Computed values

Experimentally, BaS (Fm-3m) has a band gap of 3.78 eV.
Q: What does DFT (r2SCAN) give for NaCl-type BaS?
A: The calculated band-gap energy is 2.5 eV.

Task: estimate the DFT-LDA result for MgGeO2 (space group Cm, monoclinic).
Answer: calculated band-gap energy 1.4 eV

Task: estimate the DFT (r2SCAN) result for BaPtGe (space group P213, cubic) (on the lattice of BaPtSi).
Answer: calculated band-gap energy 0.0 eV

Task: estimate the HSE06@PBE result for Ag3BiS3 (space group R3c, rhombohedral).
Answer: calculated band-gap energy 1.6 eV

Q: What does DFT (PBE) give for calcite-type ScBO3?
A: The calculated band-gap energy is 4.2 eV.

Q: What does revTPSS give for ordered ZnGe0.5Si0.5N2 (space group P21, monoclinic)?
A: The calculated band-gap energy is 2.7 eV.

Task: estimate the revTPSS result for PtCuAl2 (space group P4mm).
Answer: calculated band-gap energy 0.0 eV

Task: estimate the DFT (PBEsol) result for Ru2PbSi (space group P21, monoclinic).
Answer: calculated band-gap energy 0.0 eV